DFT results

[r²SCAN] amorphous Si66La17Y17 oxynitride with 32% N (remark: a learned potential made the glass): static dielectric constant = 11.0
[r²SCAN] amorphous (Al2O3)0.385(SiO2)0.462(Y2O3)0.154 (remark: a learned potential made the glass): static dielectric constant = 7.93
[r²SCAN] amorphous Ge45Te17Se38 (at.%) (remark: a learned potential made the glass): static dielectric constant = 21.1
[r²SCAN] amorphous (Al2O3)0.241(La2O3)0.219(HfO2)0.409(ZrO2)0.131 (remark: a learned potential made the glass): static dielectric constant = 18.0